Relaxed structures from a DFT study of C6H6 adsorbed on Si/Ti-terminated Ti5Si3(0001)

They can include metastable forms and reference structures, such as a clean host or a free molecule. Learned potentials proposed many of the starting structures, and made any amorphous part.

A slab (C6H6Si36Ti54, net moment 1.5 μB), relaxed in rev-vdW-DF2 with the first 48 atoms held:
102
Lattice="12.894 0 0 -6.447 11.1665 0 0 0 22.5" pbc="T T F"
Si 6.447 0.807 6
Si 2.525 1.458 6
Si 10.369 1.458 6
Ti 0 1.858 6
Ti 4.838 2.793 6
Ti 8.056 2.793 6
Si 0 4.529 6
Si 3.922 5.18 6
Si 8.972 5.18 6
Ti 6.447 5.58 6
Ti -1.609 6.515 6
Ti 1.609 6.515 6
Si 6.447 8.251 6
Si -2.525 8.902 6
Si 2.525 8.902 6
Ti 0 9.303 6
Ti -4.838 10.237 6
Ti 4.838 10.237 6
Ti 4.298 0 7.276
Ti 8.596 0 7.276
Ti -2.149 3.722 7.276
Ti 2.149 3.722 7.276
Ti -4.298 7.444 7.276
Ti 4.298 7.444 7.276
Ti 1.609 0.929 8.552
Ti 11.285 0.929 8.552
Ti 6.447 1.864 8.552
Si 3.922 2.264 8.552
Si 8.972 2.264 8.552
Si 0 2.915 8.552
Ti 4.838 4.651 8.552
Ti 8.056 4.651 8.552
Ti 0 5.586 8.552
Si -2.525 5.987 8.552
Si 2.525 5.987 8.552
Si 6.447 6.637 8.552
Ti -1.609 8.373 8.552
Ti 1.609 8.373 8.552
Ti 6.447 9.308 8.552
Si -3.922 9.709 8.552
Si 3.922 9.709 8.552
Si 0 10.36 8.552
Ti 4.298 0 9.829
Ti 8.596 0 9.829
Ti -2.149 3.722 9.829
Ti 2.149 3.722 9.829
Ti -4.298 7.444 9.829
Ti 4.298 7.444 9.829
Ti -1.581 6.532 11.002
Ti 1.582 6.531 11.002
Ti -0.001 9.27 11.002
Si 6.447 0.755 11.132
Si 2.54 1.467 11.063
Si 10.353 1.467 11.063
Ti 0 1.821 11.074
Ti 4.862 2.807 11.093
Ti 8.032 2.807 11.092
Si 0 4.493 11.149
Si 3.878 5.205 11.132
Si 9.016 5.205 11.132
Ti 6.447 5.553 11.093
Si 6.447 8.233 11.063
Si -2.558 8.921 11.15
Si 2.556 8.92 11.149
Ti -4.872 10.257 11.074
Ti 4.87 10.256 11.074
Ti 4.237 0.049 12.534
Ti 8.657 0.047 12.534
Ti 2.16 3.645 12.534
Ti 10.735 3.645 12.534
Ti 4.37 7.473 12.533
Ti 8.523 7.473 12.534
Ti 1.621 0.936 13.461
Ti 11.275 0.934 13.459
Ti 6.448 1.896 13.473
Ti 4.864 4.636 13.474
Ti 8.029 4.635 13.473
Si -2.583 5.953 13.463
Si 2.583 5.953 13.463
Ti 6.447 9.295 13.461
Si 0 10.427 13.463
Ti 0 5.734 13.614
Ti -1.484 8.301 13.613
Ti 1.482 8.3 13.613
Si 0 2.893 13.66
Si -3.941 9.72 13.658
Si 3.941 9.72 13.66
Si 3.967 2.29 13.754
Si 8.928 2.29 13.753
Si 6.447 6.586 13.754
C -1.236 6.732 15.744
C 1.234 6.733 15.744
C -0.001 8.871 15.744
C -0.001 6.002 15.809
C -1.251 8.167 15.809
C 1.249 8.167 15.809
H -2.144 6.208 16.047
H 2.142 6.209 16.047
H -0.002 9.92 16.046
H -0.001 4.967 16.16
H -2.147 8.685 16.159
H 2.145 8.685 16.159

A slab (C6H6Si36Ti54, net moment 1.9 μB), relaxed in rev-vdW-DF2 with the first 48 atoms held:
102
Lattice="12.894 0 0 -6.447 11.1665 0 0 0 22.5" pbc="T T F"
Si 6.447 0.807 6
Si 2.525 1.458 6
Si 10.369 1.458 6
Ti 0 1.858 6
Ti 4.838 2.793 6
Ti 8.056 2.793 6
Si 0 4.529 6
Si 3.922 5.18 6
Si 8.972 5.18 6
Ti 6.447 5.58 6
Ti -1.609 6.515 6
Ti 1.609 6.515 6
Si 6.447 8.251 6
Si -2.525 8.902 6
Si 2.525 8.902 6
Ti 0 9.303 6
Ti -4.838 10.237 6
Ti 4.838 10.237 6
Ti 4.298 0 7.276
Ti 8.596 0 7.276
Ti -2.149 3.722 7.276
Ti 2.149 3.722 7.276
Ti -4.298 7.444 7.276
Ti 4.298 7.444 7.276
Ti 1.609 0.929 8.552
Ti 11.285 0.929 8.552
Ti 6.447 1.864 8.552
Si 3.922 2.264 8.552
Si 8.972 2.264 8.552
Si 0 2.915 8.552
Ti 4.838 4.651 8.552
Ti 8.056 4.651 8.552
Ti 0 5.586 8.552
Si -2.525 5.987 8.552
Si 2.525 5.987 8.552
Si 6.447 6.637 8.552
Ti -1.609 8.373 8.552
Ti 1.609 8.373 8.552
Ti 6.447 9.308 8.552
Si -3.922 9.709 8.552
Si 3.922 9.709 8.552
Si 0 10.36 8.552
Ti 4.298 0 9.829
Ti 8.596 0 9.829
Ti -2.149 3.722 9.829
Ti 2.149 3.722 9.829
Ti -4.298 7.444 9.829
Ti 4.298 7.444 9.829
Ti 0.004 1.823 11.007
Ti 4.871 10.252 11.008
Si 6.447 0.786 11.062
Si 2.565 1.478 11.136
Si 10.342 1.473 11.134
Ti 4.874 2.809 11.074
Ti 8.029 2.808 11.08
Si 0.004 4.471 11.146
Si 3.908 5.188 11.063
Si 8.989 5.189 11.061
Ti 6.451 5.54 11.073
Ti -1.582 6.523 11.095
Ti 1.584 6.53 11.085
Si 6.449 8.206 11.135
Si -2.569 8.927 11.115
Si 2.578 8.928 11.146
Ti 0.007 9.275 11.095
Ti -4.885 10.265 11.062
Ti 4.362 0.02 12.532
Ti 8.525 0.034 12.531
Ti 2.224 3.753 12.532
Ti 10.678 3.768 12.53
Ti 4.309 7.364 12.532
Ti 8.612 7.377 12.53
Si -0.003 3.014 13.416
Si 3.837 9.661 13.419
Ti 11.46 0.827 13.513
Ti 6.465 1.842 13.459
Ti 8.084 4.645 13.459
Ti 4.831 4.655 13.462
Ti 0.008 5.629 13.48
Ti 1.577 8.346 13.479
Ti -1.581 8.357 13.451
Si -3.904 9.697 13.506
Ti 1.563 0.95 13.595
Ti 6.41 9.332 13.596
Si 3.968 2.275 13.673
Si 8.978 2.26 13.683
Si 2.494 6.004 13.735
Si 6.462 6.592 13.672
Si -2.476 6.014 13.754
Si 0.001 10.304 13.753
C -0.107 0.891 15.487
C 5.618 10.781 15.495
C 1.304 0.906 15.819
H -0.666 1.778 15.813
C -5.148 9.595 15.832
C 6.342 9.568 15.816
H 4.576 10.801 15.835
C -4.437 10.862 15.843
H 1.781 1.838 16.128
H -4.601 8.692 16.105
H 5.798 8.676 16.132
H -3.381 10.863 16.116

A slab (C6H6Si36Ti54, net moment 0.8 μB), relaxed in rev-vdW-DF2 with the first 48 atoms held:
102
Lattice="12.894 0 0 -6.447 11.1665 0 0 0 22.5" pbc="T T F"
Si 6.447 0.807 6
Si 2.525 1.458 6
Si 10.369 1.458 6
Ti 0 1.858 6
Ti 4.838 2.793 6
Ti 8.056 2.793 6
Si 0 4.529 6
Si 3.922 5.18 6
Si 8.972 5.18 6
Ti 6.447 5.58 6
Ti -1.609 6.515 6
Ti 1.609 6.515 6
Si 6.447 8.251 6
Si -2.525 8.902 6
Si 2.525 8.902 6
Ti 0 9.303 6
Ti -4.838 10.237 6
Ti 4.838 10.237 6
Ti 4.298 0 7.276
Ti 8.596 0 7.276
Ti -2.149 3.722 7.276
Ti 2.149 3.722 7.276
Ti -4.298 7.444 7.276
Ti 4.298 7.444 7.276
Ti 1.609 0.929 8.552
Ti 11.285 0.929 8.552
Ti 6.447 1.864 8.552
Si 3.922 2.264 8.552
Si 8.972 2.264 8.552
Si 0 2.915 8.552
Ti 4.838 4.651 8.552
Ti 8.056 4.651 8.552
Ti 0 5.586 8.552
Si -2.525 5.987 8.552
Si 2.525 5.987 8.552
Si 6.447 6.637 8.552
Ti -1.609 8.373 8.552
Ti 1.609 8.373 8.552
Ti 6.447 9.308 8.552
Si -3.922 9.709 8.552
Si 3.922 9.709 8.552
Si 0 10.36 8.552
Ti 4.298 0 9.829
Ti 8.596 0 9.829
Ti -2.149 3.722 9.829
Ti 2.149 3.722 9.829
Ti -4.298 7.444 9.829
Ti 4.298 7.444 9.829
Ti 8.024 2.807 11.007
Ti 6.442 5.545 11.007
Si 6.445 0.763 11.135
Si 2.569 1.483 11.115
Si 10.316 1.484 11.146
Ti -0.007 1.831 11.095
Ti 4.886 2.822 11.063
Si -0.001 4.509 11.061
Si 3.88 5.202 11.136
Si 8.997 5.194 11.133
Ti -1.583 6.531 11.082
Ti 1.571 6.532 11.071
Si 6.443 8.193 11.146
Si -2.544 8.913 11.063
Si 2.538 8.91 11.062
Ti -0.005 9.263 11.074
Ti -4.865 10.245 11.094
Ti 4.863 10.252 11.086
Ti 2.082 3.741 12.53
Ti -2.079 3.758 12.53
Ti -4.234 7.485 12.53
Ti 4.222 7.479 12.533
Ti -2.162 11.103 12.532
Ti 2.138 11.085 12.533
Si 9.059 2.216 13.416
Si 6.448 6.734 13.419
Ti 1.581 0.912 13.451
Ti 11.317 0.901 13.48
Si 3.901 2.255 13.507
Ti 7.879 4.549 13.512
Ti -0.019 5.564 13.459
Ti -1.639 8.369 13.46
Ti 1.614 8.376 13.46
Ti 6.439 9.35 13.48
Ti 6.488 1.893 13.595
Ti 4.876 4.671 13.597
Si -2.53 5.984 13.687
Si 2.479 5.996 13.668
Si -3.97 9.735 13.749
Si 3.952 9.727 13.738
Si -0.014 10.314 13.673
Si -0.001 2.86 13.753
C 7.27 3.373 15.486
C 6.523 4.635 15.497
C 5.181 2.132 15.844
C 6.582 2.143 15.82
C 4.436 3.379 15.83
H 8.319 3.417 15.809
C 5.11 4.611 15.816
H 7.059 5.529 15.838
H 4.656 1.216 16.117
H 7.153 1.265 16.128
H 3.379 3.354 16.101
H 4.607 5.526 16.133

A slab (C6H6Si36Ti54, net moment 1.5 μB), relaxed in rev-vdW-DF2 with the first 48 atoms held:
102
Lattice="12.894 0 0 -6.447 11.1665 0 0 0 22.5" pbc="T T F"
Si 6.447 0.807 6
Si 2.525 1.458 6
Si 10.369 1.458 6
Ti 0 1.858 6
Ti 4.838 2.793 6
Ti 8.056 2.793 6
Si 0 4.529 6
Si 3.922 5.18 6
Si 8.972 5.18 6
Ti 6.447 5.58 6
Ti -1.609 6.515 6
Ti 1.609 6.515 6
Si 6.447 8.251 6
Si -2.525 8.902 6
Si 2.525 8.902 6
Ti 0 9.303 6
Ti -4.838 10.237 6
Ti 4.838 10.237 6
Ti 4.298 0 7.276
Ti 8.596 0 7.276
Ti -2.149 3.722 7.276
Ti 2.149 3.722 7.276
Ti -4.298 7.444 7.276
Ti 4.298 7.444 7.276
Ti 1.609 0.929 8.552
Ti 11.285 0.929 8.552
Ti 6.447 1.864 8.552
Si 3.922 2.264 8.552
Si 8.972 2.264 8.552
Si 0 2.915 8.552
Ti 4.838 4.651 8.552
Ti 8.056 4.651 8.552
Ti 0 5.586 8.552
Si -2.525 5.987 8.552
Si 2.525 5.987 8.552
Si 6.447 6.637 8.552
Ti -1.609 8.373 8.552
Ti 1.609 8.373 8.552
Ti 6.447 9.308 8.552
Si -3.922 9.709 8.552
Si 3.922 9.709 8.552
Si 0 10.36 8.552
Ti 4.298 0 9.829
Ti 8.596 0 9.829
Ti -2.149 3.722 9.829
Ti 2.149 3.722 9.829
Ti -4.298 7.444 9.829
Ti 4.298 7.444 9.829
Ti -1.58 6.537 11.009
Ti 1.581 6.536 11.006
Si 6.447 0.756 11.116
Si 2.542 1.468 11.061
Si 10.35 1.469 11.064
Ti -0.001 1.828 11.082
Ti 4.858 2.813 11.096
Ti 8.036 2.812 11.093
Si 0.001 4.5 11.133
Si 3.873 5.213 11.147
Si 9.02 5.212 11.146
Ti 6.446 5.551 11.086
Si 6.447 8.236 11.062
Si -2.565 8.928 11.137
Si 2.562 8.925 11.134
Ti -0.001 9.246 11.063
Ti -4.872 10.263 11.07
Ti 4.869 10.261 11.075
Ti 4.249 0.049 12.53
Ti 8.646 0.042 12.531
Ti 2.154 3.643 12.53
Ti 10.742 3.647 12.53
Ti 4.364 7.496 12.533
Ti 8.53 7.49 12.533
Si -2.606 5.937 13.422
Si 2.611 5.936 13.414
Ti 1.618 0.955 13.459
Ti 11.274 0.958 13.46
Ti 6.448 1.898 13.451
Ti 4.877 4.638 13.482
Ti 8.016 4.637 13.478
Ti 0.003 5.789 13.512
Ti 6.448 9.303 13.461
Si -0.001 10.383 13.506
Ti -1.606 8.329 13.595
Ti 1.605 8.325 13.595
Si 8.926 2.292 13.747
Si 0.001 2.921 13.687
Si 6.447 6.602 13.738
Si -3.952 9.743 13.665
Si 3.956 9.744 13.677
Si 3.97 2.293 13.754
C -0.741 6.915 15.494
C 0.726 6.911 15.487
H -1.241 5.998 15.829
H 1.219 5.988 15.816
C -1.437 8.143 15.818
C 1.436 8.13 15.819
C -0.721 9.35 15.834
C 0.732 9.342 15.84
H -2.483 8.111 16.128
H 2.48 8.085 16.134
H -1.236 10.273 16.104
H 1.255 10.26 16.113

A slab (C6H6Si36Ti54, net moment 2 μB), relaxed in rev-vdW-DF2 with the first 48 atoms held:
102
Lattice="12.894 0 0 -6.447 11.1665 0 0 0 22.5" pbc="T T F"
Si 6.447 0.807 6
Si 2.525 1.458 6
Si 10.369 1.458 6
Ti 0 1.858 6
Ti 4.838 2.793 6
Ti 8.056 2.793 6
Si 0 4.529 6
Si 3.922 5.18 6
Si 8.972 5.18 6
Ti 6.447 5.58 6
Ti -1.609 6.515 6
Ti 1.609 6.515 6
Si 6.447 8.251 6
Si -2.525 8.902 6
Si 2.525 8.902 6
Ti 0 9.303 6
Ti -4.838 10.237 6
Ti 4.838 10.237 6
Ti 4.298 0 7.276
Ti 8.596 0 7.276
Ti -2.149 3.722 7.276
Ti 2.149 3.722 7.276
Ti -4.298 7.444 7.276
Ti 4.298 7.444 7.276
Ti 1.609 0.929 8.552
Ti 11.285 0.929 8.552
Ti 6.447 1.864 8.552
Si 3.922 2.264 8.552
Si 8.972 2.264 8.552
Si 0 2.915 8.552
Ti 4.838 4.651 8.552
Ti 8.056 4.651 8.552
Ti 0 5.586 8.552
Si -2.525 5.987 8.552
Si 2.525 5.987 8.552
Si 6.447 6.637 8.552
Ti -1.609 8.373 8.552
Ti 1.609 8.373 8.552
Ti 6.447 9.308 8.552
Si -3.922 9.709 8.552
Si 3.922 9.709 8.552
Si 0 10.36 8.552
Ti 4.298 0 9.829
Ti 8.596 0 9.829
Ti -2.149 3.722 9.829
Ti 2.149 3.722 9.829
Ti -4.298 7.444 9.829
Ti 4.298 7.444 9.829
Ti -4.866 10.259 11.007
Ti 4.866 10.259 11.007
Si 6.447 0.792 11.062
Si 2.562 1.482 11.135
Si 10.329 1.483 11.135
Ti -0.001 1.802 11.064
Ti 4.869 2.818 11.074
Ti 8.023 2.818 11.072
Si 0 4.478 11.115
Si 3.903 5.191 11.063
Si 8.989 5.191 11.061
Ti 6.446 5.551 11.082
Ti -1.589 6.535 11.095
Ti 1.589 6.535 11.094
Si 6.447 8.223 11.132
Si -2.574 8.935 11.146
Si 2.573 8.935 11.146
Ti 0 9.273 11.086
Ti 8.529 0.049 12.533
Ti 4.363 0.051 12.533
Ti 2.198 3.765 12.532
Ti 10.695 3.77 12.53
Ti 4.296 7.368 12.53
Ti 8.599 7.366 12.53
Si -3.837 9.658 13.417
Si 3.838 9.659 13.419
Ti 6.447 1.858 13.46
Si -0.002 2.939 13.507
Ti 4.826 4.68 13.46
Ti 8.067 4.679 13.46
Ti 0 5.621 13.45
Ti -1.569 8.36 13.48
Ti 1.568 8.359 13.479
Ti 6.447 9.515 13.511
Ti 1.605 0.881 13.595
Ti 11.287 0.886 13.596
Si 3.955 2.3 13.674
Si 8.94 2.3 13.67
Si 2.479 6.015 13.748
Si 6.447 6.643 13.688
Si -0.001 10.325 13.737
Si -2.478 6.016 13.752
C -5.727 10.631 15.486
C 5.701 10.642 15.495
C 1.436 0.68 15.819
C 11.456 0.707 15.816
C -0.714 1.91 15.831
C 0.738 1.896 15.843
H -5.236 9.705 15.813
H 5.198 9.727 15.834
H 2.482 0.63 16.128
H 10.412 0.68 16.131
H -1.225 2.835 16.103
H 1.265 2.811 16.116
